Q: What does rVV10 give for a 2D sheet of W₂MoS₆ in Cm (2 ML) (remark: doubtful)?
A: The ionization potential is 5.35 eV.

Q: What does LAK give for a 2D sheet of SnGeSb₄Se₈ (remark: doubtful)?
A: The ionization potential is 4.89 eV.

Task: estimate the BLYP result for the (100) surface of HfZrO4 in Pmmn (5.3 Å film).
Answer: ionization potential 4.13 eV

Q: What does GGA-PBE give for the (10-10) surface of CdSn2Te3 in P-3m1 (15.5 Å film)?
A: The ionization potential is 4.60 eV.

Task: estimate the PBE+D3 result for the (010) surface plane of ordered CdS₀.₇₅Se₀.₂₅ in Cm (4.2 Å thick film).
Answer: ionization potential 6.03 eV

Q: What does LDA give for the (010) surface plane of monoclinic KO₃Cl (5.6 Å thick film)?
A: The ionization potential is 7.02 eV.

Task: estimate the r²SCAN result for a film, in (0001) orientation, of Ba₃GaN₃ (about 8 Å thick, orientation given in the ordered crystal's axes, with indium in place of the outermost gallium).
Answer: ionization potential 3.10 eV

Task: estimate the HSE06 result for a sheet of GeBi2Te4 in R3m (1 layer) (remark: doubtful).
Answer: ionization potential 4.85 eV

Q: What does HSE06 give for the (010) surface plane of ordered Hf₀.₅Ti₀.₅Se₂ in P2₁/m (7.7 Å thick film)?
A: The ionization potential is 6.49 eV.

Q: What does optB88-vdW give for a 2D sheet of ordered Hf₀.₅Zr₀.₅Se₂ in P2₁/m (2 ML)?
A: The ionization potential is 5.70 eV.

Q: What does HSE06@PBE give for the (112̄0) surface plane of wurtzite AlAs (8.0 Å thick film)?
A: The ionization potential is 5.91 eV.
Experiment gives AlAs (F-43m) an ionisation energy of 6 eV.

Task: estimate the GGA-PBEsol result for the (100) surface plane of Mg₂Ti₃O₈ in C2/m (4.9 Å thick film).
Answer: ionization potential 5.40 eV